DFT results

At the r2SCAN+rVV10 level, single Ga atom on suspended monolayer h-BN with a six-atom nanopore (one ring missing), 6 rim atoms each saturated by one H (remark: this method missed its lab check) shows an E_sheet + E_free atom − E_sheet+atom at the most stable site of 0.62 eV, an energy at the penetration transition state, referenced to the free atom of 0.41 eV, a relative energy of the deepest site (zero: Ga atom in its bulk) of 2.41 eV, a transition-state energy for passing through the sheet, relative to bulk Ga of 3.44 eV, a most favourable site energy, adatom on the perfect sheet taken as zero of -0.29 eV and an energy at the top of the pass-through path measured from the adatom state on the pristine monolayer of 0.73 eV.

At the r2SCAN-D4//ωB97X-D3(BJ) level, the gas-phase dissociative ionization e⁻ + InMe2(CF3) → InMe2 + CF3⁺ + 2 e⁻ (remark: not checked against measurements) shows an Eth (thermochemical, 0 K) of 11.66 eV.

At the rev-vdW-DF2//r2SCAN+rVV10 level, TaCl₅ adsorbate on a clean Cu₂O(111) substrate (intact molecule, surface coverage 0.81 nm^-2) (remark: not checked against measurements; distant slab atoms move, so it may depend on the cell's size; the surface is metastable, as it has a lower form) shows a binding energy to the surface (negative if bound) of -3.01 eV.

At the hybrid DFT (HSE06) level, the Ag_{Si} defect in zinc blende GeSi (remark: less sure for a partly filled d or f shell; a charge may not be stable) shows an E(-/2-) - E_VBM of 0.95 eV and an E_CBM - E(-/2-) of 0.14 eV.

At the transition-state theory on rev-vdW-DF2//r2SCAN+rVV10 level, the reaction Mo(PhEt)2 → C16H19Mo* + H* (by C-H scission, on the surface's metal atoms; Mo(PhEt)2 = bis(ethylbenzene)molybdenum) at a full inhibitor layer of bis(dimethylamino)dimethylsilane (bound by SiMe2(NMe2)2 → SiC4H12N* + C2H6N*; 1.1 per nm²), less one molecule per cell, on bare TiN(100) (1.78 nm² cell, gas at 10 Pa) (remark: not checked against measurements; a structure isn't fully relaxed; from a constrained structure, not a true saddle; with estimated vibrations) shows a log10(r_net / s⁻¹) per site at 150 °C, competing reactions neglected of -4.4, a log10(r_net / s⁻¹) per site at 250 °C, competing reactions neglected of -3.9 and a log10(r_net / s⁻¹) per site at 350 °C, competing reactions neglected of -3.6.

At the transition-state theory on optB88-vdW//r2SCAN+rVV10 level, the reaction HfCl4 → HfCl3* + Cl* at a full inhibitor layer of butanethiol (bound by BuSH → C4H9S* + ½ H2; 6.1 per nm²) on bare Cu(111) (1.48 nm² cell, gas at 10 Pa) (remark: not checked against measurements; a higher saddle may lie on the way; an inhibitor lifts off the surface, over an unknown barrier; includes a rearrangement of the surface; the inhibitors move aside, over an unknown barrier; with estimated vibrations) shows an Arrhenius activation energy of the surface reaction starting from the adsorbed state at 250 °C of 2.18 eV, a lg(k/s⁻¹) for the reaction starting from the adsorbed state, 250 °C of -8.2 and a log10 of the reaction probability per impingement at T = 250 °C of -21.5.

According to transition-state theory with Eckart tunneling on ωB97M-V//ωB97X-D3(BJ), the gas-phase abstraction Ir(EtCp)(chd) + H → Ir(cyclo[C(CH2CH2)CHCHCHCH])(chd) + H2 (chd: 1,3-cyclohexadiene) (remark: not checked against measurements) has a log₁₀[k∞(100 °C)/(cm³ molec⁻¹ s⁻¹)] of -16.4, a log₁₀[k∞(200 °C)/(cm³ molec⁻¹ s⁻¹)] of -15.3, a log₁₀[k∞(300 °C)/(cm³ molec⁻¹ s⁻¹)] of -14.5 and a log₁₀[k∞(400 °C)/(cm³ molec⁻¹ s⁻¹)] of -13.9.

At the rev-vdW-DF2 level, CNH adsorbed on an aluminum-terminated γ-TiAl(110) slab shows a net QTAIM charge on the adsorbate of -2.03 e, a change in work function due to adsorption of one adsorbate per 1.37 nm² of -0.22 eV and a largest harmonic frequency of the adsorbed species of 3349 cm-1.

According to PBEsol + Boltzmann transport with a constant mean free path, bcc columbium (r2SCAN-relaxed structure) (remark: the same calculation in r2SCAN missed its lab check) has an ordinary low-field Hall coefficient RH at 295 K (negative for electrons) of 0.955 ×10⁻¹⁰ m³/C.

According to PBE0-D3(BJ)//ωB97X-D3(BJ), H⁺ fragment ion production via e⁻ + RuH₂F → RuHF + H⁺ + 2e⁻ in the gas phase (remark: not checked against measurements; a species has a lower, rearranged form; a ground state's spin is unsure) has an Eth (thermochemical, 0 K) of 15.90 eV.

According to rev-vdW-DF2//r2SCAN+rVV10, the reaction O-H* + Hf(NMe2)4 → O-Hf(NMe2)3* + HNMe2 (Hf(NMe2)4 = tetrakis(dimethylamido)hafnium) at a full inhibitor layer of butyl(dimethylamino)dimethylsilane (bound by SiMe2(nBu)(NMe2) + H* → SiC6H15* + C2H7N; 2.1 per nm²) on OH-terminated amorphous SiO₂ (4.1 OH nm⁻²) (1.45 nm² supercell) (remark: not checked against measurements; one patch of a glass that a learned potential made; the slab has a lower form) has an energy of the adsorbed products relative to the separated reactants of -0.67 eV and a ΔE, separated reactants → separated products of -0.34 eV.

According to r2SCAN+rVV10 on rescaled PBEsol geometries, the (4 4 1̄) facet of RuAl (ruthenium monoaluminide) (Pm3̄m) (miscut from (110), not reconstructed, second most favorable edge in PBEsol at the middle of the chemical potential range, most undercoordinated atom Ru with 7 neighbors, 0.5 Al atoms per period short of the bulk-plus-terrace count) (remark: not checked against measurements; run without spin, though a magnetic state lies lower) has a γ_surf (chemical potentials midway between the pure elements' limits) of 3.19 J/m^2.

At the ωB97M-V//ωB97X-D3(BJ) level, the gas-phase dissociative ionization e⁻ + Al(OMe)3 → Al(OMe)2 + OCH3⁺ (rearranged) + 2 e⁻ (remark: not checked against measurements) shows an Eth (thermochemical, 0 K) of 12.10 eV.

According to RPBE, an O dangling bond backed by one Hf near the amorphous HfO₂/monolayer WSe₂ interface (1.2 Å into the amorphous HfO2 from interface 1, total charge 0, reaction: O-H + H′2 → O-H′ + HH′) (remark: one path at one site in one model; not checked against measurements) has an initial-state energy relative to the isolated neutral passivated site and gas-phase H₂ of 0.37 eV and an E_final − [E(isolated neutral passivated site) + E(H₂, gas)] of 0.37 eV.

At the PBE0-D3(BJ)//ωB97X-D3(BJ) level, gaseous Sc(OMe) (name: methoxoscandium) shows an Eel(S = 1) − Eel(S = 0) of 0.16 eV.

At the DFT (LDA) level, wurtzite Al₀.₇₅Sc₀.₂₅N with 4.17% Lu on the cation sublattice (fully relaxed Al₃₄Sc₁₂Lu₂N₄₈ supercell, one special quasi-random structure) shows a static dielectric constant perpendicular to c at fixed strain of 9.61 and a static dielectric constant along c at fixed strain of 12.96.

At the r2SCAN molecular dynamics level, one impact of a neutral 25 eV Cl atom on adsorbate-free monoclinic HfO₂(1̄11) (0° off-normal, 0 K slab, initial line of flight 0.80 Å from O (z = 1.2 Å) and 1.59 Å from Hf (z = 1.2 Å), depth z positive into the slab from the outermost host atom) (remark: one trajectory, not a mean) shows a kinetic energy of the substrate at t = 0.8 fs of 0.00 eV, a kinetic energy of the substrate at t = 6.1 fs of 0.00 eV, a kinetic energy of the substrate at t = 11.5 fs of 0.02 eV, a kinetic energy of the substrate at t = 16.8 fs of 0.07 eV, a kinetic energy of the substrate at t = 22.3 fs of 0.26 eV and a kinetic energy of the substrate at t = 28.8 fs of 2.84 eV.

According to ωB97X-D3(BJ), the gas-phase adduct of Ru(CO)₄ with H₂O preceding oxidative addition to form RuH(OH)(CO)₄ (singlet state) has a r(O–H) of the scissile bond of 0.96 Å, a MBO(O–H) for the bond broken during the reaction of 0.98, a d(Ru–O) for the bond formed by the reaction of 2.43 Å, a Mayer bond index of the Ru-O bond that the reaction creates of 0.21, a d(Ru–H) for the bond formed by the reaction of 2.92 Å and a Mayer bond index of the Ru-H bond that the reaction creates of 0.00.

According to DFT-PBEsol, the Fᵢ defect in wurtzite gallium mononitride (P6₃mc) (q = -1) has an on-site spring constant k_min of fluorine in the most compliant direction of 11.3 eV/Å², an intermediate principal value of the onsite force-constant tensor Φii of the fluorine atom of 15.0 eV/Å² and an on-site force constant of F along the stiffest direction of 15.0 eV/Å².

According to PBEsol ΔSCF on HSE06 geometries, an O atom (bonded to 2 Si at 1.65 to 1.66 Å with an angle of 142°; 1.7 Å from the defect's centre; 0.1 Å into the amorphous SiO2 from the Si/SiO2 interface at the channel's upper face) at a Si dangling bond (backed by two Si and one O) (charge 0; spin moment 1 μB; 0.4 Å into the Si from the Si/SiO2 interface at the channel's upper face) in a stack of HfO2/nitrided SiO2 on Si(001) (remark: atoms' shifts narrowly missed their lab check; one small model of the interface) has an initial-state part of the O 1s shift (relative to the mean line inside the amorphous SiO2 on the channel's upper face without the defect) of 0.19 eV and a final-state (screening) part of the O 1s shift (relative to the mean line inside the amorphous SiO2 on the channel's upper face without the defect) of -1.08 eV.

According to transition-state theory on r2SCAN+rVV10, the reaction Si-O + H2O → Si-OH + H-O of one molecule with one Si-O bond in amorphous Na2Si2O5 (at one 1.58 Å bond picked as typical, with the attacked Si bonded to 4 O, and the leaving O to 1 Si and 3 Na at angles of 92°, 108° and 132° to the bond) (remark: not checked against measurements; a learned potential made the glass; other bonds change too; includes the molecule's move from another atom, where it may react more easily; the attacked bond doesn't fully break; no tunnelling or back reaction) has a base-10 logarithm of the ZPE-inclusive rate prefactor in s⁻¹ at 25 °C of 13.7, a base-10 logarithm of the ZPE-inclusive rate prefactor in s⁻¹ at 400 °C of 13.2 and a base-10 logarithm of the ZPE-inclusive rate prefactor in s⁻¹ at 900 °C of 13.0.

According to CCSD(T)//PBE0-D3(BJ), the gas-phase reaction SeI2 → SeI + I (remark: spin-orbit coupling is treated only roughly) has a bond dissociation energy at 298 K (as an enthalpy) of 143.3 kJ/mol.

According to r2SCAN ΔSCF, S on O's site next to Sn on Zn's site in wurtzite ZnO (P63mc) (charge +2, atom: O with 1 Sn at 2.01 Å and 3 Zn at 2.03 to 2.07 Å, 2.0 Å from the defect) (remark: such values missed their lab check) has an O 1s core-level shift (CLS) referenced to the ideal bulk crystal of 1.32 eV, an O 1s BE shift due to initial-state effects, relative to the perfect lattice of 1.41 eV and a screening contribution to the O 1s binding-energy shift with respect to the pristine crystal of -0.09 eV.

According to LAK on r2SCAN geometries, InGaZnO4 (R3m) with Zr on 6.25% of the In sites (7.7×10²⁰ cm⁻³) (crystal with Ga and Zn in separate layers, periodic array of neutral dopants, at the undoped r2SCAN lattice, no spin-orbit coupling) (remark: not checked against measurements) has a band velocity at EF normalised to the undoped value after correction for band folding by the dopant array of 0.99, a Bloch character of the unfolded band at the Fermi energy of 98 %, a Zr contribution to the band at the Fermi level of 0.4 % and a replaced-atom character of the undoped band at the Fermi surface of 1.8 %.